DFT results

At the DFT (LDA) level, NbVInC (P-3m1, trigonal) shows a DOS near E<sub>F</sub> (about ±0.2 eV) of 0.656 states/eV per atom.